crystal & system & functional & remark & log10 of the uptake rate on oxidised W over that on SiOCH (250 °C) & log10 of the uptake rate on oxidised W over that on SiOCH (350 °C) \\
\hline
amorphous WO3 with 4.1 OH per nm² (a model of tungsten's native oxide) versus methylated amorphous SiO2 (a model of SiOCH), with 2.8 Si-CH3 and 1.4 OH per nm² & initial uptake of bis(ethylcyclopentadienyl)ruthenium after the inhibitor butylphosphonic acid (100 Pa; a layer with a one-molecule gap in each cell wherever it stays, which leaves SiOCH with none), precursor partial pressure 10 Pa & transition-state theory on r²SCAN+rVV10 (no better than guessing on published processes) & this method missed its lab check on sticking probabilities; first steps on ideal surfaces, not a film's selectivity; one patch of a glass that a learned potential made; the slab may have a lower form; this approach missed its lab check on selectivity; uptake on SiOCH may be too high; uptake on oxidised W is rough & 13.8 & 11.3 \\